First-principles data

crystal; space group; case; functional; remark; result
free-standing Hf₀.₅Zr₀.₅O₂ slab (parent phase: tetragonal P42/nmc, orientation: (112), cation layers: 16); -; Miller indices referred to a 3.6 × 3.6 × 5.2 Å cell, alternating Hf and Zr planes, clean surface; r2SCAN+rVV10; "not checked against measurements; it may have no barrier to the lower form; only metastable"; "mean cation Bader charge Q_B in cation layer 7 from the surface, averaged over the upper and lower faces 2.68 e; mean cation Bader charge Q_B in cation layer 8 from the surface, averaged over the upper and lower faces 2.68 e"
Nb3Ga2; P4/mbm; r2SCAN structure; r2SCAN with spin–orbit coupling + Boltzmann transport with a constant relaxation time; "the same calculation in r2SCAN missed its lab check on Hall coefficients for a constant mean free path; so anisotropic that a polycrystal's value can lie far from the mean"; "low-field ordinary Hall constant at 295 K for a field applied along the a direction (positive if hole-like) 3.98 ×10⁻¹⁰ m³/C; low-field ordinary Hall coefficient R_H at 295 K for B ∥ c -1.25 ×10⁻¹⁰ m³/C; direction-averaged ordinary low-field Hall coefficient R_H at 295 K (negative for electrons) 2.24 ×10⁻¹⁰ m³/C"
elementary step COOH* + * → CO* + OH* on Si-terminated CoSi₂(111); -; -; RPBE//rev-vdW-DF2; not checked against measurements; ΔE_rxn (species adsorbed separately) -0.90 eV
Si dangling bond (backed by three O) with added O near the interface of SiO2 on the polar faces of 4H-SiC; -; 4.6 Å inside the amorphous SiO₂ layer from interface 1, which it forms with the Si face ((0001)) of 4H-SiC; DFT-r2SCAN; "one site in one model; shallow levels aren't counted; a lower structure may be missing; the passivant also bonds to other atoms"; "equilibrium charge state for E_F = E_VBM of 4H-SiC 0.00 e; q(E_F = E_C), 4H-SiC -1 e"
Mo + Pd system (two neutral atoms in free space); -; most stable electronic state found, E = 0 for the dissociated atoms; scalar-relativistic LDA; not checked against measurements; "interaction energy at a separation of 1.3 Å 42.66 eV; interaction energy at a separation of 1.4 Å 25.15 eV; interaction energy at a separation of 1.5 Å 14.34 eV; interaction energy at a separation of 1.6 Å 7.739 eV; interaction energy at a separation of 1.8 Å 0.718 eV; interaction energy at a separation of 2 Å -1.968 eV"
aqueous cleavage of the B-O bond of B(OH)2-OSi(OH)3 (a cluster model of borosilicate glass) by NH2OH (by its O); -; extra explicit waters: 3, etchant: 1 M, mechanism: associative; ωB97M-V/SMD//B3LYP-D4; this method missed its lab check; "Gibbs free energy of association of the separated reactants into the reactant complex at 25 °C 13.4 kJ/mol; ΔG‡(TS1) vs. separated reactants (B–O formation, 25 °C) 36.3 kJ/mol; Gibbs energy change from the separated reactants to the first intermediate (adduct) at 25 °C 2.4 kJ/mol; ΔG of TS2 vs. separated reactants (H transfer, 25 °C) 48.3 kJ/mol; Gibbs free energy of the second intermediate (adduct) relative to the separated reactants at 25 °C 47.8 kJ/mol; G(TS3, B-O breaking) − ΣG(isolated reactants) at 25 °C 49.6 kJ/mol"
gas-phase dissociative electron attachment e⁻ + Ni(EtCp)F → Ni(EtCp)⁻ + F; -; -; B2GP-PLYP-D3(BJ)//ωB97X-D3(BJ); "not checked against measurements; a ground state's spin is unsure"; thermodynamic threshold (T = 0 K) 4.00 eV
gas-phase reaction TiCl3(NEtMe) → TiCl3 + NEtMe; -; -; ωB97M-V//PBE0-D3(BJ); "not checked against measurements; unsure, as CCSD(T) disagrees"; "DH_298 (bond dissociation enthalpy) 281.1 kJ/mol; G(products) − G(reactants) at 298 K and 1 bar 226 kJ/mol; G(products) − G(reactants) at 500 K and 1 bar 188 kJ/mol; G(products) − G(reactants) at 700 K and 1 bar 152 kJ/mol"
InGaZnO4; P2/m; Sn on In's site next to a vacancy of In, Ga and Zn ordered in rows, charge -1, spin 1/2, on the In site with 6 O at a mean 2.19 Å and the In site with 6 O at a mean 2.19 Å, about C1 symmetry, nucleus: Zn with 5 O at 1.97 to 2.20 Å, 2.02 Å from the atom with the most spin; r2SCAN on HSE06 geometries; -; "⁶⁷Zn electric quadrupole coupling e²qQ/h -11.0 MHz; site spin magnetisation (Voronoi-cell integration) 0.023 electrons"
amorphous In-Ga-Zn oxide (In:Ga:Zn = 5:1:3); -; "O atom (neighbours Ga at 1.83 Å (which has 3 O), In at 2.13 Å (5 O), In at 2.31 Å (5 O); 2.75 Å from the defect) at an O vacancy (charge +1; the missing O was bonded to 1 Ga and 2 Zn; nearest metals Ga at 1.8 Å, Zn at 2.0 Å, Zn at 2.2 Å, In at 2.9 Å and Ga at 3.4 Å)"; HSE06 on r2SCAN geometries; "a learned potential made the glass; this form is never the stable one in HSE06"; "s-orbital spin population in the atom's PAW sphere 0.004 electrons; p-projected spin density integrated over the atomic PAW sphere 0.053 electrons"
layered hexagonal ZnO with buckling suppressed by constraint; -; fully relaxed cell; r2SCAN+rVV10; -; "average Bader charge per Zn atom 1.31 e; average Bader charge per O atom -1.31 e"
H at the coincidence interface of Rh(111) with two sheets of graphene; -; one solute atom per 0.81 nm², matched at 13:16 surface cells, rotated by 13.9°, graphene strained by -1.6% and -1.6%; rev-vdW-DF2; "the same calculation in r2SCAN missed its lab check; an idealized interface, with no sites tried inside the graphene"; Rice-Wang strengthening energy η per solute atom (η < 0 for embrittlement, solute on the graphene side after separation) 1.86 eV
gas-phase reaction AlMe3(CO) → AlMe3 + CO; -; -; r2SCAN-D4//PBE0-D3(BJ); this method missed its lab check; DH_298 (bond dissociation enthalpy) 39.7 kJ/mol
amorphous Si3N4 with 4.3 NH2 and 4.3 NH per nm²; -; "reaction [C4H7O2]* + MoO2Cl2 → Cl* + [C4H7O2]MoO2Cl at a full inhibitor layer of butanoic acid (bound by nPrCOOH + NH2* → C4H7O2* + NH3; 4.3 per nm²), 1.16 nm² cell"; optB88-vdW//r2SCAN+rVV10; "not checked against measurements; a higher saddle may lie on the way; from a constrained structure, not a true saddle; its edge-sharing tetrahedra may be unusually reactive; one patch of a glass that a learned potential made; other bonds change too; the slab has a lower form; the true top may be higher"; "apparent barrier (transition state vs. separated reactants) 2.36 eV; activation barrier relative to the adsorbed state 3.33 eV"
the reaction CCC* → C2* + C* on Si-terminated tetragonal WSi2(112); -; -; optB88-vdW//rev-vdW-DF2; "not checked against measurements; the surface itself rearranges"; ΔE_rxn (species adsorbed separately) 0.91 eV
c-BN; -; cobalt incorporated on the boron sublattice (Co_B), defect conc. 1E20/cm3, q = -1, 3 unpaired e⁻, excl. free-carrier scattering; HSE06 (partly with r2SCAN force constants) + T-matrix and Boltzmann transport; "the same calculation in r2SCAN missed its lab check on dopants that give free carriers; the defect's scattering is probably a little low; leaves out scattering by the defect's spin or reorientation"; "κ_ph at T = 200 K 581 W/(m K); κ_ph at T = 400 K 323 W/(m K); κ_ph at T = 600 K 274 W/(m K)"
CHCHCHCHC* + O* -> CCHCHCHC* + OH* on Ir (111); -; -; harmonic transition-state theory on rev-vdW-DF2; "this method missed its lab check on barriers; a much lower path may exist"; "log₁₀(k_1/s⁻¹), forward step, per site with θ = 1 for each adsorbed reactant, T = 200 °C -1.1; log₁₀(k_1/s⁻¹), forward step, per site with θ = 1 for each adsorbed reactant, T = 300 °C 1.4; log₁₀(k_1/s⁻¹), forward step, per site with θ = 1 for each adsorbed reactant, T = 400 °C 3.2; base-10 logarithm of the per-site reverse rate constant in s⁻¹ at 300 °C and unit coverages 0.8"
pyrrole adsorbed on bare Cu2O(111); -; molecular adsorbate, areal density 0.81 nm⁻²; HSE06-D3//r2SCAN+rVV10; the surface is metastable, as it has a lower form; adsorption energy E_ads (negative = exothermic) -1.72 eV
Si-I; -; carbon interstitial next to the fluorine interstitial (Cᵢ–Fᵢ), charge 0, spin 1/2, about Cs symmetry, nucleus: Si with 4 Si at 2.34 to 2.36 Å, 3.32 Å from the atom with the most spin, mean of 2 alike; r2SCAN on HSE06 geometries; "sensitive to the k-mesh; the isotropic part lacks core polarization"; "²⁹Si isotropic hyperfine coupling constant -29.8 MHz; A_dip(²⁹Si) (A∥ = A_iso + 2A_dip) -4.33 MHz"
amorphous mixed oxide of indium, gallium and zinc in the atomic proportions 1:2:1; -; "O atom (neighbours Ga at 1.84 Å (which has 4 O), Ga at 1.92 Å (4 O), Zn at 2.03 Å (4 O); 2.14 Å from the defect) at an O vacancy (charge 0; the missing O was bonded to 1 In, 2 Ga and 1 Zn; nearest metals Ga at 1.6 Å, In at 1.7 Å, Ga at 2.1 Å, Zn at 2.5 Å and Zn at 3.6 Å), broadening = 1 eV, energy calibrated to expt. ZnO peak"; r2SCAN with half a core hole; "such values missed their lab check; a learned potential made the glass"; "E_onset (O K-edge, σ = 0.25 Mb) 531.54 eV; center of gravity of the O K-edge absorption from 528 to 548 eV 539.17 eV; location of the 1st of 3 maxima in the O K-edge absorption cross-section 533.0 eV; photon energy of O K-edge absorption peak 2 of 3 537.1 eV; E_peak (O K-edge absorption, peak 3 of 3) 543.6 eV"
adlayer of atomic Al on Al-terminated γ-TiAl(110); -; slab cell with a surface area of 1.37 nm²; optB88-vdW//rev-vdW-DF2; not checked against measurements; "average formation energy per adsorbate with respect to solid Al, 0.7 adsorbates/nm² 0.20 eV; average formation energy per adsorbate with respect to solid Al, 8.8 adsorbates/nm² -0.16 eV; average formation energy per adsorbate with respect to solid Al, 11.0 adsorbates/nm² -0.17 eV; average formation energy per adsorbate with respect to solid Al, 17.5 adsorbates/nm² -0.13 eV"
the reaction SiBr2* → SiBr* + Br* on Si-terminated Mo3Si(110); -; -; rev-vdW-DF2; this method missed its lab check; "E_TS − E_IS, with the adsorbed reactant as initial state 0.26 eV; transition-state level on the energy profile, with the gas-phase reactant as zero -2.26 eV"
orthorhombic Hf0.5Zr0.5O2 between W(001) electrodes with 6.0 more O per nm²; -; "O atom (bonded to 2 Hf at 2.02 to 2.17 Å and 1 W at 2.07 Å; 2.5 Å from the defect's centre; 1.9 Å into the orthorhombic Hf0.5Zr0.5O2 from the electrode's outer plane that the polarization points away from) at interstitial O (in the electrode's outer plane that the polarization points away from) in a stack"; r2SCAN ΔSCF; "atoms' shifts narrowly missed their lab check; one small model of the interface; the stack has a lower, rebuilt form; the oxide's binding energies are probably too high"; binding energy of the oxygen 1s core level from the Fermi energy, calibrated using one experimental line 529.96 eV
the gas-phase dissociative ionization e⁻ + CF3I → CF3⁺ + I + 2 e⁻; -; -; CCSD(T)//ωB97X-D3(BJ); -; thermodynamic threshold (T = 0 K) 11.28 eV
the reaction CH3* → CH2* + H* on Ni/Si-terminated NiSi(111); -; -; harmonic transition-state theory on optB88-vdW//rev-vdW-DF2; the same calculation in rev-vdW-DF2 missed its lab check on barriers; "log10(k_f/s⁻¹) at 200 °C -3.1; log10(k_f/s⁻¹) at 300 °C -0.4; log10(k_f/s⁻¹) at 400 °C 1.5; base-10 logarithm of the per-site reverse rate constant in s⁻¹ at 300 °C and unit coverages 1.5"
zinc-blende AlAs; -; potassium interstitial (Kᵢ); HSE06 + a hydrogenic model with r2SCAN's band mass; "a lower state may be missing; this method missed its lab check"; "(1+/0) thermodynamic transition level above the valence band edge 2.05 eV; (1+/0) thermodynamic transition level below the conduction band edge 0.04 eV"
NH₂NH* → NHNH* + H* on Rh(111) precovered with 11.9 F/nm²; -; slab cell with a surface area of 1.01 nm²; harmonic transition-state theory on r2SCAN+rVV10//rev-vdW-DF2; "the same calculation in rev-vdW-DF2 missed its lab check on clean surfaces' barriers; the barrier may be too high, as the path starts above the reactants' lowest state; the slab's lower magnetic state isn't used"; "log10(k_f/s⁻¹) at 200 °C -14.8; log10(k_f/s⁻¹) at 300 °C -9.9; log10(k_f/s⁻¹) at 400 °C -6.4; base-10 logarithm of the per-site reverse rate constant in s⁻¹ at 300 °C and unit coverages -0.1"
substrate-free HfO₂ film 8 cation layers thick, cut parallel to the (011) plane of the monoclinic P21/c crystal; -; peroxide-type oxygen adsorption on both sides, 1 O per side per 37 Å² cell; HSE06 on r2SCAN+rVV10 geometries; "not checked against measurements; the k-mesh can miss a band edge"; electron affinity from the bulk CBM, averaged over both surfaces 2.77 eV
bare Mo(110); -; "reaction [C4H9S]* + Mo(C6H6)2 → [C4H9S]Mo(C6H6)* + C6H6 at a full inhibitor layer of butanethiol (bound by BuSH → C4H9S* + ½ H2; 5.9 per nm²), 1.54 nm² cell, gas at 10 Pa"; transition-state theory on r2SCAN+rVV10; "not checked against measurements; a structure isn't fully relaxed; from a constrained structure, not a true saddle; the final products' energy is unknown; with estimated vibrations"; "log₁₀ of the net reaction rate per surface site (s⁻¹) at 150 °C, side reactions ignored -75.8; log₁₀ of the net reaction rate per surface site (s⁻¹) at 250 °C, side reactions ignored -61.5; log₁₀ of the net reaction rate per surface site (s⁻¹) at 350 °C, side reactions ignored -51.7"
Al2 Au1; Fm3̄m, no. 225; one H atom captured by the Au monovacancy, H in 4-fold Al coordination; DFT-r2SCAN; -; "net Bader charge of hydrogen -0.95 e; hydrogen atomic volume V from Bader partitioning 9.8 Å3"
Pd1 Se6 Ta2; C2/m, no. 12; r2SCAN-optimized geometry with lattice parameters b < c < a; HSE06 + Boltzmann transport with a constant mean free path; "the same calculation in r2SCAN missed its lab check; without dispersion, so weakly bound layers or chains may lie too far apart; the mean Hall coefficient's sign depends on the scattering that is assumed; so anisotropic that a polycrystal's value can lie far from the mean; numerically unsure, as it hardly conducts in one direction"; single-band carrier concentration at 295 K from the absolute value of the mean R_H 0.0733 ×10²² cm⁻³
dissociation of adsorbed N₂H₄ into adsorbed NH₂NH and H on the Hf/N-terminated HfN(100) surface; -; -; harmonic transition-state theory on optB88-vdW//rev-vdW-DF2; "the same calculation in rev-vdW-DF2 missed its lab check on barriers; the barrier may be too low, as DFT didn't follow the whole path"; log10 of the fraction of gas-phase collisions with the surface that lead to reaction at 300 °C 0.0